* uncovered (111) face of platinum, surface Pt atom (bonded to 9 Pt, and to Cl of the adsorbate; level with the adsorbate-free surface's top heavy atom; one of 4 alike) beside the adsorbed product of the step AlCl3 → AlCl2* + Cl*, adsorbate coverage of 0.94 per nm²: r2SCAN ΔSCF on r2SCAN+rVV10 geometries (remark: its lab check passed, but had no case like this; the program warned about the relaxation's electronic state; the product may have lower forms) core-level Pt 4f7/2 binding energy (from the Fermi level, calibrated to one measured line) 70.95 eV, core-level Pt 4f7/2 binding-energy shift (relative to the substrate's own line) -0.11 eV, initial-state part of the Pt 4f7/2 shift (relative to the substrate's own line) -0.23 eV, final-state (screening) part of the Pt 4f7/2 shift (relative to the substrate's own line) 0.12 eV